indium gallium aluminum nitride (InGa3Al2N6) in P3m1 was studied in DFT (LDA) (remark: doubtful: it includes the strain energy of another functional's geometry), where its formation energy per atom equals -0.9 eV/atom.
copper tin oxide (CuSnO3) in Pca21 was studied in DFT (PBEsol), where its formation energy per atom equals -1.2 eV/atom.
Within DFT (LDA), BaMg4Si3 in P4/mmm (remark: doubtful: it includes the strain energy of another functional's geometry) is found to have a formation energy per atom of -0.3 eV/atom.
Sr2Au2SiGe in Pmm2 was studied in PET-OMat-S (machine-learned potential), where its formation energy per atom equals -0.7 eV/atom.